Within r2SCAN ΔSCF on r2SCAN+rVV10 geometries, a surface Hf atom (bonded to 7 O, and to O of the adsorbate; 1.5 Å below the adsorbate-free surface's top heavy atom) beside reacted H2O2 (split into HO2 (on Hf) and H (on O)) on bare m-HfO₂(1̄11) surface (coverage 0.76 per nm²) (remark: its lab check passed, but had no case like this; its calibration, in a metal, may not carry over; other products may be lower; less sure for a transition metal in a compound) is found to have a core-level Hf 4f7/2 binding energy (from the vacuum level of the adsorbate-free surface, calibrated to one measured line) of 21.74 eV.